We ran optB86b-vdW on Sc₃NbN₄ [Cmmm] and found that its density of states within about 0.2 eV of the Fermi level is 0.251 states/eV per atom. We ran LAK on ZrRu3C [Pm-3m] and found that its density of states within about 0.2 eV of the Fermi level is 0.292 states/eV per atom. When MgRu2Ge2 [I4/mmm] is calculated with DFT-r2SCAN, the volume is 17 Å³/atom. We ran DFT-PBEsol on MgCdZn2S4 [P-42m] and found that its elastic constant C13 is 58.74 GPa, its elastic constant C33 is 92.58 GPa, its elastic constant C44 is 33.12 GPa, its Poisson's ratio (Hill average) is 0.341, its longitudinal speed of sound in a polycrystal is 5.104 km/s and its transverse speed of sound in a polycrystal is 2.506 km/s. We ran DFT-r2SCAN on La₃YO₈ [Cm] and found that its lowest optical phonon at the zone centre (negative if imaginary) is 104.7 cm⁻¹. When ScMoSnN [P3̄m1] is calculated with DFT-PBEsol, the elastic constant C33 is 256.7 GPa, the elastic constant C44 is 81.87 GPa, the Poisson's ratio (Hill average) is 0.311, the longitudinal speed of sound in a polycrystal is 5.681 km/s, the transverse speed of sound in a polycrystal is 2.975 km/s and the elastic Debye temperature is 397.6 K. When HfZrS3Te [P3m1] (+1.5% biaxial strain in the (0001) plane) is calculated with r2SCAN+D3(BJ), the strain normal to the (0001) plane is -0.714 %. When FrCsPb₂F₆ [Fm3̄m] is calculated with DFT-HSE06, the calculated smallest direct gap is 3.946 eV. We ran HSE06+D3(BJ) on Hf₂PtS₄Se₂ [P3m1] and found that its formation energy is -1.4 eV/atom. We ran B3LYP on Mg2CdZnO4 [P4mm] (-1.5% biaxial strain in the (001) plane) and found that its calculated smallest direct gap is 3.758 eV. When La₃YIn₂Se₃S₃ [Cm] is calculated with DFT-HSE06, the density of states within about 0.4 eV of the Fermi level is 0.340 states/eV per atom. We ran TASK on ZnHfO₃ [R3̄] and found that its calculated smallest direct gap is 5.834 eV. We ran AM05 on CsRbPb2I6 [Pmn21] (remark: doubtful: it includes the strain energy of another functional's geometry) and found that its energy of mixing from CsPbI3 and RbPbI3 in the Pnma structure is -0.096 meV/atom. When LaZnGa2 [R-3m] (on the lattice of LaAuGa2) is calculated with DFT-HSE06, the calculated band gap is 0.0 eV. We ran DFT-r2SCAN on HfZr₂SiO₈ [I4̄2m] and found that its calculated band gap is 4.6 eV. We ran DFT-HSE06 on GaAl3P2Sb2 [R3m] (+1.2% shear strain between [11-20] and [1-100]) and found that its calculated band gap is 0.5 eV.